DFT results

compound  case  theory  result
reactant complex of the gas-phase protolysis Ti(N(CH3)2)4 + CH3CH(CH3)OH → Ti(CH3CH(CH3)O)(N(CH3)2)3 + HN(CH3)2  singlet state  ωB97X-D3(BJ)  length of the Ti–N bond that is cleaved in the reaction 1.92 Å; Mayer bond order of the reaction's scissile Ti–N bond 0.83; length of the H–O bond that is cleaved in the reaction 0.98 Å; Mayer bond order of the reaction's scissile H–O bond 0.92; distance between the Ti and O atoms that become bonded in the reaction 3.88 Å; Mayer bond order of the new Ti–O bond made by the reaction 0.00
the gas-phase reaction Ti(N(CH3)2)4 + cyclo[NHSiH2NHSiH2] → Ti(NHSiH2NHSiH2N(CH3)2)(N(CH3)2)3  second reactant: a molecular model of a silazane ring of two Si; surface modeled: silicon nitride  ωB97X-D3(BJ)  Ti–N distance in the product (broken bond) 4.27 Å; Mayer bond order (MBO) of the cleaved Ti–N bond in the product 0.00; d(Ti–N) of the new bond in the product 1.95 Å; Mayer bond order of the product's new titanium–nitrogen bond 0.90; d(Si–N) of the new bond in the product 1.72 Å; Mayer bond order of the product's new silicon–nitrogen bond 1.07
protonolysis reaction Ti(NH₂)₃I(g) + NH₃(g) → Ti(NH₂)₄(g) + HI(g)  -  ωB97X-D3(BJ)  Ti-N bond length in the first product (bond formed by the reaction) 1.89 Å; Ti–N Mayer bond order in the first product (new bond) 1.06; partial atomic charge (Hirshfeld) on Ti in product 1 0.58 e; d(H–I) of the new bond in the second product 1.61 Å; MBO of the newly formed H–I bond in product 2 0.99